compound & symmetry & method & remark & result \\
\hline
hexagonal TlYSeTe & P-6m2 & BEEF-vdW & - & bulk modulus B 32 GPa \\
tetragonal Au$_{2}$Mg$_{2}$Eu & I4/mmm & MACE-MPA-0 (machine-learned potential) & without LO-TO splitting & highest-frequency Γ mode without LO–TO splitting 265 cm⁻¹ \\